{"compound": "tetragonal LaZnGa3", "space_group": "I-4m2, No. 119", "method": "DFT-r2SCAN", "magnetization M [μ_B/atom]": 0.00}
{"compound": "tetragonal Li3Pd2H2F", "space_group": "I4/mmm, No. 139", "method": "DFT-r2SCAN", "magnetization M [μ_B/atom]": 0.00}
{"compound": "hexagonal LaI3", "space_group": "P6_3/m, No. 176", "method": "r2SCAN+rVV10", "magnetization M [μ_B/atom]": 0.00}
{"compound": "InTi4N3", "space_group": "R-3m", "method": "DFT-r2SCAN", "remark": "the magnetic order is undecided", "magnetization M [μ_B/atom]": 0.03}
{"compound": "tetragonal CsCu2S2", "space_group": "I4/mmm, No. 139", "method": "r2SCAN+rVV10", "magnetization M [μ_B/atom]": 0.00}
{"compound": "KY2CuS4", "space_group": "Cmcm", "method": "DFT-r2SCAN", "magnetization M [μ_B/atom]": 0.00}
{"compound": "rhombohedral Bi4TeS2", "space_group": "R-3m, No. 166", "method": "rev-vdW-DF2", "magnetization M [μ_B/atom]": 0.00}
{"compound": "Lu2W3Os", "space_group": "R-3m", "method": "DFT-r2SCAN", "magnetization M [μ_B/atom]": 0.00}